CHCHC(CCH)CHC* → CHCC(CH)CHC* + CH* on Ru(10-15) | harmonic transition-state theory on r2SCAN+rVV10//rev-vdW-DF2 (remark: the same calculation in rev-vdW-DF2 missed its lab check on barriers) | log10 of the forward rate constant in s⁻¹ (200 °C) 1.7 | log10 of the forward rate constant in s⁻¹ (300 °C) 3.7 | log10 of the forward rate constant in s⁻¹ (400 °C) 5.2 | log10 of the backward rate constant in s⁻¹ (300 °C, per site at unit coverages) 1.3
reaction acac* + HI* → Hacac* + I* on Mo(110), Hacac: acetylacetone (enol), acac: acetylacetonate | harmonic transition-state theory on r2SCAN+rVV10//rev-vdW-DF2 (remark: the same calculation in rev-vdW-DF2 missed its lab check on barriers) | log10 of the forward rate constant in s⁻¹ (200 °C, per site at unit coverages) 11.4 | log10 of the forward rate constant in s⁻¹ (300 °C, per site at unit coverages) 11.5 | log10 of the forward rate constant in s⁻¹ (400 °C, per site at unit coverages) 11.6 | log10 of the backward rate constant in s⁻¹ (300 °C, per site at unit coverages) 1.4